[r2SCAN meta-GGA] gadolinium-doped Ga0.75Sc0.25N, rocksalt phase, doping level 8.33% of cation sites, stress-free, one quasi-random Ga32Sc12Gd4N48 cell (remark: the same calculation in r2SCAN+rVV10 missed its lab check): energy relative to the wurtzite phase = 462.4 meV per formula unit
[r2SCAN meta-GGA] rocksalt-structured Al0.67Sc0.33N with 8.33% of its cation sites taken by Mg and 8.33% by Hf, stress-free, one quasi-random Al24Sc16Hf4Mg4N48 cell (remark: the same calculation in r2SCAN+rVV10 missed its lab check): energy relative to the wurtzite phase = 47.6 meV per formula unit
[DFT-LDA] rock salt AlN with Ga on 8.33% of the cation sites, stress-free, one quasi-random Al44Ga4N48 cell (remark: the same calculation in r2SCAN+rVV10 missed its lab check): energy relative to the wurtzite phase = 265.4 meV per formula unit
[r2SCAN meta-GGA] rock salt Al0.75Sc0.25N with Zn on 8.33% of the cation sites and O on 8.33% of the anion sites, stress-free, one quasi-random Al32Sc12Zn4N44O4 cell (remark: the same calculation in r2SCAN+rVV10 missed its lab check): energy relative to the wurtzite phase = 224.1 meV per formula unit
[HSE06 on r2SCAN+rVV10 geometries] vacancy-compensated Zn-substituted B1-Al0.75Sc0.25N (dopant cation fraction 6.25%, 2.08% of N sites empty), stress-free, one quasi-random Al33Sc12Zn3N47 cell (remark: the same calculation in r2SCAN+rVV10 missed its lab check): energy relative to the wurtzite phase = 159.3 meV per formula unit
[r2SCAN meta-GGA] layered hexagonal (held flat) GaN with As on 8.33% of the anion sites, stress-free, Ga48N44As4 cell (remark: not checked against measurements): energy relative to the wurtzite phase = 533.9 meV per formula unit
[GGA-PBEsol] rock salt Al0.67Sc0.33N with Ca on 2.08% of the cation sites and O on 2.08% of the anion sites, stress-free, one quasi-random Al31Sc16CaN47O cell (remark: the same calculation in r2SCAN+rVV10 missed its lab check): energy relative to the wurtzite phase = 41.0 meV per formula unit
[HSE06 on r2SCAN+rVV10 geometries] Be-doped GaN in the planar-constrained layered hexagonal phase (18.8% cation substitution, compensating vacancies at 6.25% of N sites), stress-free, one quasi-random Ga39Be9N45 cell (remark: not checked against measurements): energy relative to the wurtzite phase = 414.1 meV per formula unit
[GGA-PBEsol] rocksalt-structured AlN with 25% of its cation sites taken by Mg and 8.33% by Mo, stress-free, one quasi-random Al32Mg12Mo4N48 cell (remark: the same calculation in r2SCAN+rVV10 missed its lab check): energy relative to the wurtzite phase = 12.7 meV per formula unit
[GGA-PBEsol] zinc blende ZnO with Li on 25% of the cation sites and Sc on 25% of the cation sites, stress-free, one quasi-random Zn24Li12Sc12O48 cell (remark: not checked against measurements): energy relative to the wurtzite phase = 54.0 meV per formula unit
[r2SCAN meta-GGA] rock salt ZnO with uncompensated vacancies on 6.25% of the O sites, stress-free, Zn48O45 cell (remark: the same calculation in r2SCAN+rVV10 missed its lab check; an electronic state is unsure): energy relative to the wurtzite phase = 238.4 meV per formula unit
[GGA-PBEsol] zinc-blende-type GaN alloyed with Zn and Ta at cation fractions of 4.17% and 2.08%, respectively, stress-free, one quasi-random Ga45Zn2TaN48 cell (remark: not checked against measurements): energy relative to the wurtzite phase = 20.2 meV per formula unit
[r2SCAN+rVV10] Gd-substituted GaN in the layered hexagonal phase, kept flat, with Gd at 41.7% cation-site occupancy, stress-free, one quasi-random Ga28Gd20N48 cell (remark: not checked against measurements): energy relative to the wurtzite phase = 202.6 meV per formula unit
[DFT-LDA] gadolinium-doped AlN, rocksalt phase, doping level 25% of cation sites, stress-free, one quasi-random Al36Gd12N48 cell (remark: the same calculation in r2SCAN+rVV10 missed its lab check): energy relative to the wurtzite phase = 309.7 meV per formula unit
[r2SCAN+rVV10] zinc blende Al0.67Sc0.33N with Ge on 6.25% of the cation sites and compensating vacancies on 2.08% of the cation sites, stress-free, one quasi-random Al28Sc16Ge3N48 cell (remark: not checked against measurements): energy relative to the wurtzite phase = 101.8 meV per formula unit
[DFT-LDA] Lu-substituted Al0.67Sc0.33N in the layered hexagonal phase, kept flat, with Lu at 12.5% cation-site occupancy, stress-free, one quasi-random Al26Sc16Lu6N48 cell (remark: not checked against measurements): energy relative to the wurtzite phase = 32.7 meV per formula unit